We ran hybrid DFT (HSE06) on Cd2SnSe3S (space group Cm) and found that its formation energy referenced to the I-42m phases of Cd2SnSe4 and Cd2SnS4 is 1.697 meV atom⁻¹. When Cd4Sn2SeS7 (space group Pm) is calculated with MS2 (remark: doubtful: it includes the strain energy of another functional's geometry), the formation energy referenced to the I-42m phases of Cd2SnSe4 and Cd2SnS4 is 1.320 meV atom⁻¹. We ran r2SCANh on ordered Cd2SnSe1.5S2.5 (space group No. 6) (remark: doubtful: it includes the strain energy of another functional's geometry) and found that its formation energy referenced to the I-42m phases of Cd2SnSe4 and Cd2SnS4 is 2.294 meV atom⁻¹.